First-principles data

Calculations on a 2D sheet of rhombohedral YZnPS (space group R-3m) (2 ML) with HSE06+D3 yield an effective mass of electrons of 0.28 m_e.
With DFT (LDA), we obtain for cubic K4I3Cl (space group Pm-3m) an effective mass of electrons of 0.33 m_e.
Calculations on monoclinic Ba2Ga2O5 (space group C2/m) with hybrid DFT (HSE06) yield an effective mass of electrons of 0.36 m_e.
Calculations on a 2D sheet of rhombohedral CaPS3 (space group R-3) (1 layer thick) with r²SCAN+D3(BJ) yield an effective mass of electrons of 0.63 m_e.